Calculations on Mn$_2$Fe$_5$Cu [No. 123] with DFT-r2SCAN yield a cell volume per atom of 12.4 Å³ per atom.
With DFT-r2SCAN, we obtain for Cs$_2$P$_4$O$_{11}$ [No. 5] a cell volume per atom of 20.9 Å³ per atom.